Simulation summary

DFT-r2SCAN predicts that Si solute atom at the [001] symmetric tilt Σ5 (310) grain boundary in face-centred cubic Rh (one impurity atom per 0.91 nm²) (remark: this method missed its lab check) has a ΔE_seg for the most stable segregation site, bulk Rh substitutional reference (negative = attractive) of -0.68 eV.